Computed values

r²SCAN+rVV10 gives Ag2CdSiTe3Se in P1 a V/N of 29.5 A^3/atom.